{"compound": "Ga8Zn3Sr3", "space_group": "#71", "method": "r2SCAN", "spectral reflectance R(λ) at 450 nm [%]": 64, "spectral reflectance R(λ) at 550 nm [%]": 64, "spectral reflectance R(λ) at 633 nm [%]": 61, "spectral reflectance R(λ) at 650 nm [%]": 62}
{"compound": "In2Zn2Sr", "space_group": "#139", "method": "r2SCAN", "spectral reflectance R(λ) at 450 nm [%]": 56, "spectral reflectance R(λ) at 550 nm [%]": 58, "spectral reflectance R(λ) at 633 nm [%]": 56, "spectral reflectance R(λ) at 650 nm [%]": 55}
{"compound": "HfTiCoIr", "space_group": "F-43m", "method": "r2SCAN", "spectral reflectance R(λ) at 450 nm [%]": 47, "spectral reflectance R(λ) at 550 nm [%]": 47, "spectral reflectance R(λ) at 633 nm [%]": 42, "spectral reflectance R(λ) at 650 nm [%]": 43}
{"compound": "Hf2V3Mn", "space_group": "R-3m", "method": "r2SCAN", "spectral reflectance R(λ) at 450 nm [%]": 56, "spectral reflectance R(λ) at 550 nm [%]": 62, "spectral reflectance R(λ) at 633 nm [%]": 65, "spectral reflectance R(λ) at 650 nm [%]": 64}
{"compound": "Ag6Zn5Ga", "space_group": "Cmmm", "method": "r2SCAN", "spectral reflectance R(λ) at 450 nm [%]": 66, "spectral reflectance R(λ) at 550 nm [%]": 66, "spectral reflectance R(λ) at 633 nm [%]": 68, "spectral reflectance R(λ) at 650 nm [%]": 69}
{"compound": "SrRhAs2", "space_group": "Imm2", "method": "r2SCAN", "spectral reflectance R(λ) at 450 nm [%]": 43, "spectral reflectance R(λ) at 550 nm [%]": 43, "spectral reflectance R(λ) at 633 nm [%]": 39, "spectral reflectance R(λ) at 650 nm [%]": 39}
{"compound": "α-ThSi2-type SrSi2", "method": "r2SCAN", "spectral reflectance R(λ) at 450 nm [%]": 36, "spectral reflectance R(λ) at 550 nm [%]": 42, "spectral reflectance R(λ) at 633 nm [%]": 55, "spectral reflectance R(λ) at 650 nm [%]": 58}
{"compound": "Ga3Ni2Sr3", "space_group": "#12", "method": "r2SCAN", "spectral reflectance R(λ) at 450 nm [%]": 50, "spectral reflectance R(λ) at 550 nm [%]": 56, "spectral reflectance R(λ) at 633 nm [%]": 55, "spectral reflectance R(λ) at 650 nm [%]": 57}
{"compound": "CuZnGa", "space_group": "F-43m", "method": "r2SCAN", "spectral reflectance R(λ) at 450 nm [%]": 60, "spectral reflectance R(λ) at 550 nm [%]": 69, "spectral reflectance R(λ) at 633 nm [%]": 83, "spectral reflectance R(λ) at 650 nm [%]": 84}
{"compound": "HfV4W", "space_group": "F-43m", "method": "r2SCAN", "spectral reflectance R(λ) at 450 nm [%]": 62, "spectral reflectance R(λ) at 550 nm [%]": 65, "spectral reflectance R(λ) at 633 nm [%]": 63, "spectral reflectance R(λ) at 650 nm [%]": 63}
{"compound": "TeSe", "space_group": "#139", "method": "r2SCAN+rVV10", "spectral reflectance R(λ) at 450 nm [%]": 90, "spectral reflectance R(λ) at 550 nm [%]": 90, "spectral reflectance R(λ) at 633 nm [%]": 90, "spectral reflectance R(λ) at 650 nm [%]": 90}
{"compound": "Ga2V2Nb", "space_group": "#127", "method": "r2SCAN", "spectral reflectance R(λ) at 450 nm [%]": 52, "spectral reflectance R(λ) at 550 nm [%]": 52, "spectral reflectance R(λ) at 633 nm [%]": 54, "spectral reflectance R(λ) at 650 nm [%]": 55}